DFT results

HfN₃Ti₂ [P3̄m1], spin-orbit: if heavy
functional: Eliashberg theory (on r²SCAN's linear response, with PBEsol's spin-orbit correction)
superconducting temperature by isotropic Eliashberg theory: 11.7 K
superconducting temperature by anisotropic Eliashberg theory in r2SCAN, with any correction for spin-orbit coupling: 11.9 K
electron-phonon coupling λ: 0.80
logarithmic mean energy of the phonons that couple in r2SCAN, with any correction for spin-orbit coupling: 29.1 meV
Sommerfeld coefficient γ in r2SCAN, with any correction for spin-orbit coupling: 9.13 mJ/(mol K²)
London penetration depth without defects in r2SCAN, with any correction for spin-orbit coupling: 40 nm